| Formula | Symmetry | System | Functional | Remark | Vertical optical emission energy, conduction band to defect, charge -1 before capture [eV] | E_abs for electron photoemission to the conduction band from q = -2 (vertical) [eV] |
|---|---|---|---|---|---|---|
| monoclinic HfO2 | #14 | substitutional Fe impurity at the Hf site, net spin 5 μB at charge -1 and 4 μB at charge -2 | HSE | such energies were too low in their lab check | 1.22 | 3.10 |